Calculations on tetragonal YC2 in I4/mmm (-3% uniaxial strain along [001], other dimensions held) with DFT-PBEsol (remark: without LO-TO splitting) yield a highest zone-center phonon of 1712 cm⁻¹.